Task: estimate the finite-field PBEsol result for those unreacted O-H bonds that were held in place (4 per cell) around the step O-Ru(EtCp)* + N2H4 → O-Ru(NHNH2)* + EtCpH (earlier: Ru(EtCp)(dmpd) binds at O-H and loses dmpd as Hdmpd; dmpd = 2,4-dimethylpentadienyl) on α-cristobalite SiO2(101) with a single-silanol density of 4.9 nm⁻² (1.6 nm² cell) (remark: not checked against measurements; another conformer than in r2SCAN+rVV10; each bond is taken as a local mode).
Answer: summed infrared intensity of their stretches (before the step, field normal to the surface) 14 km/mol

Task: estimate the HSE06 on r2SCAN geometries result for an O atom (bonded to 1 In and 3 Zn; 3.45 Å from the defect) at interstitial H (charge -1; as a hydroxyl; nearest metals Zn at 2.5 Å, In at 2.8 Å, In at 3.0 Å, In at 3.1 Å and Zn at 3.2 Å) in amorphous multicomponent oxide with In, Ga and Zn cations in a mole ratio of 2:1:2 (remark: such values missed their lab check; a learned potential made the glass; metals trap two of the electrons, and in HSE06 such forms are almost never as stable as charge +1).
Answer: quadrupole coupling C_Q of ¹⁷O 3.24 MHz